* AlGa2InSb4 in P-42m, #111: evGW@r2SCAN theoretical band gap 0.92 eV